DFT results

crystal, space group, case, method, remark, result, expt.
orthorhombic Co1 Ni2 Pt1 Si5, Imm2, "(001) biaxial strain, ε = +1.5%", DFT-PBEsol, -, atomic volume 13 A^3/atom, -
rhombohedral Ca4 Ge1 Ni4 Si3, R3, "(0001) biaxial strain, ε = +1.5%", DFT-r2SCAN, -, DOS within ~0.4 eV of EF 0.350 states/eV per atom; strain energy 3.695 meV per atom; half-trace of the in-plane stress tensor (compression negative) 1.978 GPa, -
monoclinic C1 K1 N5 O2, Cc, -, DFT-HSE06, doubtful, electron effective mass m* 5.77 m₀, -
cubic As1 Mn3, Pm-3n, -, DFT (LDA), -, net magnetic moment μ 0.7 μB/atom, -
zinc-blende SiSn, -, -, MACE-MPA-0 (machine-learned potential), -, heat of formation 0.1 eV/atom, -
PbHg4S3Se2, Imm2, -, r2SCAN+rVV10, -, hole effective mass (harmonic mean over directions) 0.158 m₀, -
bromoform (CHBr3), P6_3, -, SevenNet-l3i5+D3(BJ) (machine-learned potential), -, lowest zone-center optical phonon frequency (negative if imaginary) 23.48 1/cm, -
cubic zinc oxide (ZnO), F-43m, +1.12% [110]/[001] shear strain, PBEsol+U, -, strain energy 0.269 meV per atom; stress in shear 0.724 GPa, -
rhombohedral B1 Be2 H1 O3, R-3c, "(0001) biaxial strain, ε = -1.5%", HSEsol, -, theoretical direct band gap 7.642 eV, -
monoclinic Cs2 O5 Sn2, C2/m, -, DFT-PBEsol, doubtful, hole effective mass (harmonic mean over directions) 5.339 m₀, -
monoclinic Ge2 S1 Se2 Sn1, C2, "C2 chemical order, 50% hetero-pairs", PET-OMAD-S (machine-learned potential), -, heat of formation -0.3 eV/atom, -
K2SnSeTe, P21/m, -, DFT-HSE06, -, theoretical direct band gap 1.537 eV, -
monoclinic Ba1 Ge1 Li2 S1 Se2 Te1, Cm, -, DFT-PBEsol, -, atomic volume 26 A^3/atom, -
hexagonal titanium diboride (TiB2), P6/mmm, same cell size and shape as CrB2, DFT-r2SCAN, -, theoretical energy gap 0.0 eV, "unstrained TiB2 (P6/mmm): band gap = 0 eV (a metal, no gap)"
tetragonal Co3 Nb1 Si2, P4/mmm, same cell size and shape as NbCo3Ge2, GAM, -, DOS within ~0.2 eV of EF 0.575 states/eV per atom; DOS spin polarization near EF 27.10 %; largest local spin magnetic moment μ_spin 0.594 Bohr magnetons, -
rhombohedral B1 Mn1 O3, R-3c, same cell size and shape as YbBO3, DFT-r2SCAN, -, reflectance R at λ = 589 nm 21.10 %; n(589 nm) 1.096; 589 nm extinction coefficient 1.079; n(193 nm) 1.755; 193 nm extinction coefficient 0.528, -